Computed values

formula & space group & case & theory & result \\
\hline
orthorhombic Au5 Hf1 & Cmmm & - & r2SCAN+rVV10 & near-Fermi-level density of states (DOS, window half-width ≈ 0.2 eV) 0.409 states/eV per atom \\
orthorhombic Au2 S1 Te1 & Cmc21 & - & PBEsol & near-Fermi-level density of states (DOS, window half-width ≈ 0.2 eV) 0.264 states/eV per atom \\
rhombohedral Co1 O1 Sc2 & R-3m & - & BEEF-vdW & near-Fermi-level density of states (DOS, window half-width ≈ 0.2 eV) 0.724 states/eV per atom; mean Fermi speed 2.893 10⁵ m/s \\
trigonal Co3 Ga2 Ni1 & P-3m1 & in the Rh3NiGa2 lattice & PBEsol & near-Fermi-level density of states (DOS, window half-width ≈ 0.2 eV) 1.044 states/eV per atom; spin polarization P close to the Fermi level -38.14 %; max. atomic spin moment m_s 0.995 Bohr magnetons \\
tetragonal B1 O4 W1 & I-4 & - & WC & near-Fermi-level density of states (DOS, window half-width ≈ 0.2 eV) 0.708 states/eV per atom \\
tetragonal Hf4 N4 W1 & I4/m & (100)-plane biaxial strain: +3.6% & TPSS & near-Fermi-level density of states (DOS, window half-width ≈ 0.2 eV) 0.208 states/eV per atom \\
B11 TiAu & P4/nmm & -1% biaxial strain in the (001) plane & BEEF-vdW & near-Fermi-level density of states (DOS, window half-width ≈ 0.2 eV) 0.525 states/eV per atom; mean Fermi speed 4.030 10⁵ m/s; E_strained − E_unstrained 1.575 meV/atom; average in-plane normal stress (+ tensile, − compressive) -1.332 GPa \\
TiW2Al6 & C222 & at 6 GPa & LDA & near-Fermi-level density of states (DOS, window half-width ≈ 0.2 eV) 0.786 states/eV per atom \\